DFT results

## Tl6Se3I (P21/m)
r2SCAN+rVV10 results
volume: 33.0 Å³/atom